Calculations on Cr₂Y₂B₃ in C2/m with PBEsol+DMFT yield a max. long-lived d moment (PM state) of 0.357 Bohr magnetons, a max. instantaneous d moment of 1.951 Bohr magnetons and a QP mass enhancement of 1.280.
Calculations on LiH3NCl in P21 with MACE-MPA-0+D3(BJ) (machine-learned potential) yield a cell volume per atom of 11.8 Å^3/atom.
With MACE-MPA-0 (machine-learned potential), we obtain for Co₂RhIrHf₄ in Amm2 a heat of formation of -0.64 eV/atom.
Calculations on NaLaZr2O6 in C2/c with r2SCAN meta-GGA yield a heat of formation of -3.38 eV/atom.
With HSE06 hybrid DFT, we obtain for YPd in Cmcm (on the lattice of YCu) a mean density of states in a window of roughly ±0.2 eV centred on E_F of 0.531 states/eV per atom, a mean magnitude of the group velocity on the Fermi surface of 5.574 10⁵ m/s, a Hill-averaged shear modulus G_H of 31.45 GPa, an isotropic Young's modulus in the Voigt–Reuss–Hill (VRH) scheme of 84.75 GPa, a ν_H of 0.347 and a longitudinal sound velocity v_l (polycrystalline) of 4.275 km/s.
With PET-MAD-S 1.6 (machine-learned potential), we obtain for MgCd3S2Se2 in R3m a cell volume per atom of 20.9 Å^3/atom.
Calculations on Ni₇Ru₃ in C2/m with r2SCAN meta-GGA yield a mean Ru-site bond distance (CN = 12) of 2.553 Å.
Calculations on MgCdZn4O6 in P3 (-1.5% biaxial strain in the (0001) plane) with DFT (PBEsol) yield a strain energy per atom of 3.496 meV atom⁻¹ and an average in-plane stress (tensile positive) of -2.871 GPa.
Calculations on VLuPO in Pmma (+1% (100) biaxial strain) with HSEsol yield a largest single-site spin moment (m_max) of 2.119 Bohr magnetons, a strain energy per atom of 2.748 meV atom⁻¹ and an average in-plane stress (tensile positive) of 2.591 GPa.
With r2SCAN meta-GGA, we obtain for Sn₂HgSr in Cmcm a mean density of states in a window of roughly ±0.2 eV centred on E_F of 0.306 states/eV per atom.
With HSE06 hybrid DFT, we obtain for N-Nb₂O₅ (-1.5% (100) biaxial strain) a calculated minimum vertical band gap of 3.705 eV, a strain energy per atom of 5.329 meV atom⁻¹ and an average in-plane stress (tensile positive) of -4.070 GPa. Experimentally, unstrained Nb2O5 (orthorhombic, Pbam) has a band gap of 3.5 eV.
Calculations on Ta₂AgNaN₄ in P1 (at a pressure of 4 GPa) with r2SCAN meta-GGA yield an a of 5.760 Å, a lattice parameter b of 5.767 Å, a c-axis lattice parameter of 11.39 Å, a calculated density of 7.802 g/cm³, a ⟨d_NN⟩ of 2.034 Å and a shortest Na–neighbor distance in the first coordination shell of 2.331 Å.